Simulation summary

HSE06+D3 gives Pd8GeSe15O40 (P1, no. 1) a cell volume per atom of 14.2 Å3/atom.